Au6InAl [#123]
functional: r2SCAN meta-GGA
E_form: -0.14 eV per atom

V4Ni3Co [#123]
functional: optPBE-vdW
remark: doubtful: it includes the strain energy of another functional's geometry
E_form: -0.04 eV per atom

CsKPdSe2 [Imm2]
functional: HSE06 hybrid DFT
E_form: -1.03 eV per atom

Hf4IrZn3 [#47]
functional: PET-MAD-S 1.6 (machine-learned potential)
E_form: -0.37 eV per atom

HfSnS2Te2 [#164]
functional: r²SCAN-L
remark: doubtful: it includes the strain energy of another functional's geometry
E_form: -0.70 eV per atom

MgAlAsSe [#160]
functional: RPA@r²SCAN
remark: doubtful: it includes the strain energy of another functional's geometry
E_form: -1.04 eV per atom

Ni6CuAgIn4 [#139]
functional: vdW-DF2
E_form: 0.15 eV per atom

C5H5FIN [#11]
functional: rVV10
E_form: -0.30 eV per atom